gamma-TaNO (0 0 1), 12.8-Å-thick slab by r2SCAN meta-GGA (remark: doubtful: it includes the strain energy of another functional's geometry) -> surface energy 1.22 J/m²
alpha-cristobalite SiO₂ (1 0 0) (#92), 5.1-Å-thick slab by DFT (PBE) -> surface energy 0.62 J/m² [experiment: SiO2 (phase not stated): mean surface energy = 0.287 J/m² (surface free energy in vacuo)]
MgZn₃O₄ (11-20) (#156), 4.9-Å-thick slab by rigid-ion Morse (force field) -> surface energy 1.27 J/m²
fluorite-type CoSi₂ (3 1 1) (#225), 6.4-Å-thick slab by DFT (PBEsol) -> surface energy 2.34 J/m²
YSc2In2N5 (Imm2), (010) surface, 6.9 Å film by PET-MAD-S 1.6 (machine-learned potential) -> surface energy 1.12 J/m²
tetragonal SrHfO₃ (1 0 0) (#140), 8.6-Å-thick slab by DFT (PBE) (remark: doubtful: it includes the strain energy of another functional's geometry) -> surface energy 1.25 J/m²
Ta₂AsP (0 1 0) (#44), 6.8-Å-thick slab by PET-OMAD-S (machine-learned potential) -> surface energy 2.62 J/m²
TaWMo (1 0 0) (#107), 6.4-Å-thick slab by DFT (PBEsol) -> surface energy 3.89 J/m²
LiBC5 (Amm2), (010) surface, 7.6 Å film by RPBE (remark: doubtful: it includes the strain energy of another functional's geometry) -> surface energy 2.99 J/m²
Ti₂Pd₃ (0 0 1) (#63), 9.1-Å-thick slab by MEAM (force field) -> surface energy 2.05 J/m²
TaMo₄ (0001) (#166), 18.2-Å-thick slab by PET-OMat-S (machine-learned potential) -> surface energy 2.86 J/m²
NbAs (1 0 0) (#109), 8.6-Å-thick slab by PET-OMat-S (machine-learned potential) -> surface energy 2.19 J/m²